Computed values

crystal; space group; theory; remark; energy of mixing from Zn4TeSe2S and Cd4TeSe2S in the P-42m structure [meV/atom]
Cd1 S1 Se2 Te1 Zn3; Cm; PBE+D3; doubtful: it includes the strain energy of another functional's geometry; 10.80